[r²SCAN+rVV10] Bi3TeI3F4 (space group P3m1): calculated band gap = 2.2 eV
[r2SCAN] CuZr2O5 (space group P212121): calculated band gap = 1.6 eV
[r²SCAN+U] NiFeHfO5 (space group Pmmn): calculated band gap = 0.1 eV
[r2SCAN] MgB3N3Se (space group P-3): calculated band gap = 3.3 eV